Calculated properties

When Pd7BiTe2 in I4/mmm is calculated with r2SCAN+SOC, the density of states within about 0.2 eV of the Fermi level is 0.452 states/eV per atom. We ran DFT (PBEsol) on the (100) surface of AuSn4Sb2 in C2/m (17.8 Å film) (remark: doubtful) and found that its density of states within about 0.2 eV of the Fermi level is 0.502 states/eV per atom. We ran HSE06 hybrid DFT on the NbRh(010) surface in P21/m (film thickness 11.4 Å) and found that its density of states within about 0.2 eV of the Fermi level is 0.740 states/eV per atom. When the (100) surface of CaRuSn in P4/nmm (13.5 Å film) is calculated with HSE06 hybrid DFT, the density of states within about 0.2 eV of the Fermi level is 0.311 states/eV per atom.